First-principles data

[DFT-PBEsol] PbSb2Te4 (space group I-4m2): formation energy = -0.1 eV per atom
[DFT-r2SCAN] MoTiNiAl6 (space group P2), at 7.5 GPa: calculated band gap E_g = 0.0 eV